| formula | space group | case | theory | result |
|---|---|---|---|---|
| Ba2CaTcO6 | I4/m | - | PET-OMat-S (machine-learned potential) | V/N 15.0 Å^3/atom |
| HfMoWN3 | Imm2 | at a pressure of 7.5 GPa | HSE06 | computed band-gap energy 0.00 eV |